DFT results

With DFT-HSE06, we obtain for the S–Se complex (S_Si–Se_Si) in silicon-I (charge +1, spin 1/2, about C3v symmetry, nucleus: Si with 4 Si at 2.35 to 2.36 Å, 3.86 Å from the atom with the most spin, mean of 3 alike) (remark: probably depends on the cell's size; sensitive to the k-mesh; the isotropic part lacks core polarization) a Fermi-contact hyperfine coupling a for silicon-29 of -14.8 MHz and a silicon-29 dipolar hyperfine coupling constant (A∥ − A_iso)/2 of -0.46 MHz. Calculations on a Nb dopant on a Si site in β-silicon nitride (charge 0, spin 1/2, about Cs symmetry, nucleus: Si with 4 N at 1.70 to 1.73 Å, 3.2 Å from the atom with the most spin) with PBEsol on HSE06 geometries (remark: the isotropic part lacks core polarization) yield a Fermi-contact hyperfine coupling a for silicon-29 of -30.5 MHz and a silicon-29 dipolar hyperfine coupling constant (A∥ − A_iso)/2 of -2.10 MHz. Calculations on the F–Ti complex (F_C–Ti_Si) in 4H-silicon carbide (P6_3mc) (4H polytype, charge 0, spin 1/2, on the hexagonal site of Si and the quasi-cubic site of C, about Cs symmetry, nucleus: Si with 3 C at 1.86 to 1.93 Å, 2.88 Å from the atom with the most spin, mean of 2 alike) with PBEsol on HSE06 geometries (remark: the isotropic part lacks core polarization) yield a Fermi-contact hyperfine coupling a for silicon-29 of -83.6 MHz and a silicon-29 dipolar hyperfine coupling constant (A∥ − A_iso)/2 of -12.5 MHz.